Simulation summary

According to r2SCAN+rVV10, a Se vacancy with added 2 H near the interface of amorphous HfO2 on monolayer WSe2 (z = 1.6 Å into the WSe$_2$ monolayer, with z = 0 at interface 1) (remark: one site in one model; the same calculation in HSE06 missed its lab check) has an ε(+2/+1) − E$_{VBM}$ (monolayer WSe$_2$) of 0.26 eV, an ε(+1/0) − E$_{VBM}$ (monolayer WSe$_2$) of 0.36 eV, an ε(0/-1) − E$_{VBM}$ (monolayer WSe$_2$) of 0.98 eV and an ε(-1/-2) − E$_{VBM}$ (monolayer WSe$_2$) of 1.30 eV.